DFT results

Crystal & Case & Theory & Remark & ΔE$_r$ (each adsorbed species calculated separately) [eV] \\
\hline
reaction cod* → cyclo[CCH2CH2CHCHCH2CH2CH]* + H* on Ru(0001) & cod: 1,5-cyclooctadiene & optB88-vdW//rev-vdW-DF2 & not checked against measurements & -0.38 \\